Q: What does r²SCAN+rVV10 give for V₂SiN₂S₂ (P-6m2) (biaxially strained by -2.4% in the (0001) plane)?
A: The E_strained − E_unstrained is 23.52 meV/atom and the average in-plane normal stress (+ tensile, − compressive) is -14.20 GPa.